First-principles data

[PBEsol on HSE06 geometries] m-ZrO₂, complex of a hafnium-for-zirconium substitution and a carbon-for-oxygen substitution (HfZr–CO), charge -1, spin 1/2, on the O site with 4 Zr at a mean 2.21 Å, about C1 symmetry, nucleus: Zr with 6 O at 2.05 to 2.31 Å and 1 C at 2.27 Å, 2.27 Å from the atom with the most spin (remark: this charge is never the stable one; the isotropic part is numerically unsure by about 3 MHz; the isotropic part lacks core polarization): ⁹¹Zr isotropic hyperfine coupling constant = -66.3 MHz
[r²SCAN] Ar solute atom at the [001] symmetric tilt Σ5 (310) grain boundary in face-centred cubic Cu, one segregated atom for every 0.81 nm² of boundary (remark: only its sign was checked against measurements): Rice-Wang ΔW_sep per solute, most favorable free-surface site on either side of the fracture (< 0 embrittling) = -4.35 eV, ΔW_sep (solute at its lowest-energy fracture-surface site) = -0.86 J/m^2
[transition-state theory with Eckart tunneling on PW6B95-D3(BJ)//ωB97X-D3(BJ)] the gas-phase ligand exchange TaI5 + BCl3 → TaClI4 + BCl2I (remark: not checked against measurements): log10 rate constant (cm3 molecule-1 s-1, 100 °C, high-P limit) = -16.5, log10 rate constant (cm3 molecule-1 s-1, 200 °C, high-P limit) = -16.2, log10 rate constant (cm3 molecule-1 s-1, 300 °C, high-P limit) = -16.0, log10 rate constant (cm3 molecule-1 s-1, 400 °C, high-P limit) = -15.8
[HSE] monoclinic HfO2 [P21/c], C on O's site next to Nb on Hf's site, charge +2, spin 1/2, on the O site with 3 Hf at a mean 2.08 Å, about C1 symmetry, nucleus: Nb with 6 O at 1.99 to 2.19 Å and 1 C at 2.02 Å, part of the defect, 2.02 Å from the atom with the most spin: Voronoi atomic spin population ρ = 0.078 electrons, s-projected spin magnetization within the atom's PAW sphere = 0.001 electrons, N_p↑ − N_p↓ in the atom's PAW sphere = 0.002 electrons, atomic d spin population ρ_d (PAW sphere) = 0.069 electrons
[r²SCAN] alpha-quartz SiO₂ [P3₂21, no. 154], complex of a germanium-for-silicon substitution and a boron-for-silicon substitution (GeSi–BSi), net magnetization 1 μB (q = -2), 0 μB (q = -3), metastable geometry for q = -2 (remark: it has rearranged away from the named sites; one charge is never the lowest (negative U); the pair isn't bound at some charges; an unsure charge correction; this method missed its lab check): ε(2-/3-) − E_v = 4.33 eV, E_c − ε(2-/3-) = 2.27 eV
[PBE0-D3(BJ) on r2SCAN+rVV10 geometries] glassy Al₃O₃N, reaction Al-O + NH3 → Al-NH2 + H-O of one molecule with one Al-O bond, one typical 1.86 Å Al–O bond, bonded neighbours: 5 O and 1 N for the target Al, 3 Al for the outgoing O, whose back-bonds lie at 129° and 140° to the bond (remark: the same calculation in r2SCAN+rVV10 missed its lab check on reaction energies; a learned potential made the glass; other bonds change too; the search is unsure in glasses with a metal; includes a lasting rearrangement of the glass): product-state energy with the free molecule plus empty glass as the zero of energy (negative = more stable) = 2.17 eV
[DD-PBE0 on HSE06 geometries] 3C-SiC [F-43m, no. 216], beryllium-for-silicon substitution (BeSi), 3C polytype, charge 0, spin 1, about C2v symmetry, nucleus: Si with 4 C at 1.87 to 1.90 Å, 1.87 Å from the atom with the most spin, mean of 4 alike: Voronoi atomic spin population ρ = 0.005 electrons
[harmonic transition-state theory on rev-vdW-DF2] the reaction Ru(C6H6)(chd)* → Ru(cyclo[CH2CHCHCHCHCH])(C6H6)* + H* on Al-terminated RuAl(100) precovered with 22.3 Ru per nm², 1.61 nm² cell, chd: 1,3-cyclohexadiene (remark: this method missed its lab check on clean surfaces' barriers; the surface itself rearranges; an adsorbate's ring lies on the surface, and has nearly left its metal; it may split as it lands; the barrier may be far too high, as the path may not begin at the reactant's lowest pose; the saddle has no imaginary mode on a rigid slab; the program warned about an electronic state; the search may have missed a lower arrangement of the layer; DFT didn't follow the whole path; may be too fast, as any rise to the separated fragments isn't counted): lg(k_fwd/s⁻¹) at 200 °C = -2.6, lg(k_fwd/s⁻¹) at 300 °C = 0.1, lg(k_fwd/s⁻¹) at 400 °C = 2.0
[LAK on r2SCAN geometries] amorphous InGaZnO_x (In/Ga/Zn molar ratio 3/2/1), O atom (bonded to 2 In, 1 Ga and 1 Zn; to 1 In, 1 Ga and 1 Zn without the defect; 2.49 Å from the defect) at interstitial H (charge -1; as H on metal; nearest metals In at 1.8 Å, Ga at 2.4 Å, Ga at 2.9 Å, In at 2.9 Å and Zn at 3.0 Å) (remark: such values missed their lab check; a learned potential made the glass; usually not the lowest form at this charge): ¹⁷O quadrupolar coupling constant C_Q = -4.33 MHz
[r2SCAN+rVV10] bare Ru(0001), band of the C-H stretch of CH bonded to two C and Ru (4 modes per cell) at the reacting site after the step C5H5* → C5H4* + H* (earlier: Cp is adsorbed alone), 1.0 nm² cell (remark: not checked against measurements; the product may have lower forms): IR intensity per cell from the dynamic dipole normal to the surface = 0.3 km/mol
[LAK on r2SCAN geometries] amorphous gallium-zinc oxide (2:1 Ga:Zn), Ga atom (with a share of the trapped electrons; neighbours O at 1.89, 1.90 and 2.06 Å; nearest metal Ga at 2.43 Å; 1.8 Å from the defect) at an O vacancy (charge 0; the missing O was bonded to 3 Ga; nearest metals Ga at 1.3 Å, Ga at 1.8 Å, Ga at 2.9 Å, Zn at 3.4 Å and Ga at 3.5 Å) (remark: such values missed their lab check; a learned potential made the glass; includes a lasting rearrangement of the glass): ⁷¹Ga quadrupolar coupling constant C_Q = 31.7 MHz, EFG asymmetry parameter η = 0.87
[ωB97M-V/SMD//B3LYP-D4] the aqueous cleavage of the Ge-O bond of Ge(OH)2F-OSiH3 (a cluster model of SiGe's oxide) by OH⁻, 3 further explicit waters, etchant at 1 mol/L, associative path (remark: this method missed its lab check): TS4 electronic energy relative to infinitely separated reactants (Ge-O bond scission) = -91.1 kJ/mol
[rev-vdW-DF2] reaction Rh(EtCp)(cod)* → Rh(EtCp)* + cod* on Rh(111) precovered with 1.3 (EtCp) per nm², 1.57 nm² cell, cod: 1,5-cyclooctadiene (remark: this method missed its lab check on clean surfaces' barriers; DFT didn't follow the whole path): activation energy (E_a) relative to the adsorbed reactant state = 1.52 eV
[LAK on r2SCAN geometries] Be-doped GaAlAs₂ (P-4m2, 6.25% of Ga sites substituted, 6.8×10²⁰ cm⁻³), periodically doped ordered alloy, neutral impurities, r2SCAN cell parameters from before doping, excluding SOC (remark: the same calculation in HSE06 missed its lab check): rigid-band blue shift of the absorption edge of the undoped host at the same hole density = 0.220 eV, optical m* (undoped host, RBA, same hole density p) = 0.498 m0, unscreened plasma frequency ħω_p (rigid-band model of the undoped host, same hole density) = 1.38 eV
[HSE06 on r2SCAN geometries] amorphous In-Ga oxide (In:Ga = 1:5), Ga atom (bonded to 4 O; 3.48 Å from the defect) at interstitial H (charge -1; as H on metal; nearest metals Ga at 1.5 Å, Ga at 2.7 Å, Ga at 2.9 Å, In at 3.2 Å and Ga at 3.3 Å) (remark: such values missed their lab check; a learned potential made the glass; usually not the lowest form at this charge; includes a lasting rearrangement of the glass): ⁷¹Ga quadrupolar coupling constant C_Q = -11.9 MHz
[rev-vdW-DF2//r2SCAN+rVV10] Si(100)-(2×1):F with one F per dimer atom, etch step (*Si)2SnF2 → the surface without it + SnF2(g) (SnF2 leaving; once the site has reacted with 1 F2; Sn in place of the reacting Si atom), A_cell = 1.18 nm² (remark: r2SCAN+rVV10 missed its lab check on barriers; a higher saddle may lie on the way; the product is barely a minimum; the saddle covers only a later part of the step; the saddle covers only part of the step; the saddle may be that of another motion): E_a,rev (from adsorbed products) = -0.02 eV
[RPBE on r2SCAN+rVV10 geometries] tetragonal BaTiO₃(001) thin film (space group P4mm) with platinum (001) top and bottom electrodes shorted together, 17 cation planes, BaO termination, platinum (fcc) strained to fit the film, abrupt single-domain model, strontium replacing every outermost cation at the top interface, polarization pointing to the top (remark: not checked against measurements): top-interface n-type SBH change from its stoichiometric value = -0.44 eV
[DD-RSH-CAM] alpha-TeO2 [P41212], interstitial Ar (remark: this charge state isn't settled): shortest Ar–O bond length, q = 0 = 2.58 Å
[PBEsol ΔSCF on r2SCAN+rVV10 geometries] amorphous InGaZnO₄ with a surface OH density of 6.9 nm⁻², C atom (bonded to 3 H and In; C-In 2.18 Å) of intact adsorbed (3-dimethylaminopropyl)dimethylindium, adsorbate coverage of 0.86 per nm² (remark: not checked against measurements; one small patch, and a learned potential made the glass; the surface is metastable, as it has a lower form; partly dissociated, with a bond stretched by over 18%; a bond of the surface opens): core-level C 1s binding-energy shift (relative to C bonded to 3 H and In in gaseous InMe2(dmp)) = -0.67 eV
[HSE] rutile (TiO₂), rhenium-for-titanium substitution (ReTi), net magnetization 1 μB (q = +2), 2 μB (q = +1), metastable geometry for q = +1 (remark: depends on the cell's size; from an extrapolated curve; such barriers missed their lab check, and real ones can be far lower): classical activation energy for electron capture at charge +2, from the CC diagram = 0.05 eV
[rev-vdW-DF2] reaction NH₃(a) + I(a) → NH₂(a) + HI(a) on Sc/Si-terminated (010) ScSi (axis setting c < a < b) (remark: not checked against measurements): ΔE_r (each adsorbed species calculated separately) = 1.66 eV
[transition-state theory with Eckart tunneling on ωB97M-V//ωB97X-D3(BJ)] gas-phase addition pathway from OsO₄ + H₂S to OsO₃(OH)(SH) (remark: not checked against measurements; may be far slower at low pressure): log10 of the per-collision reaction probability at 100 °C in the high-pressure limit = -20.4, log10 of the per-collision reaction probability at 200 °C in the high-pressure limit = -17.0, log10 of the per-collision reaction probability at 300 °C in the high-pressure limit = -14.7, log10 of the per-collision reaction probability at 400 °C in the high-pressure limit = -13.0
[ωB97X-D3(BJ)] gaseous GaCl2(iPr-amd)⁺, doublet, cation of: dichloro(N,N'-diisopropylacetamidinato)gallium: Hirshfeld atomic charge of Ga = 0.50 e, net charge on each Cl atom from Hirshfeld population analysis = -0.16 e, Hirshfeld charge on the N,N'-diisopropylacetamidinato ligand = 0.83 e, Ga Hirshfeld spin population = 0.02, unpaired spin population on each chlorine from Hirshfeld analysis = 0.00, Hirshfeld spin population on the N,N'-diisopropylacetamidinato ligand = 0.98
[HSE] wurtzite GaN [P6₃mc, no. 186], complex of a manganese-for-gallium substitution and a lithium-for-gallium substitution (MnGa–LiGa), charge 0, spin 1, about Cs symmetry, nucleus: Ga with 4 N at 1.92 to 2.00 Å, 3.18 Å from the atom with the most spin, mean of 2 alike: ⁶⁹Ga quadrupole coupling constant = 25.6 MHz, EFG asymmetry parameter η = 0.21, Voronoi atomic spin population ρ = 0.010 electrons, s-projected spin magnetization within the atom's PAW sphere = 0.004 electrons, N_p↑ − N_p↓ in the atom's PAW sphere = 0.007 electrons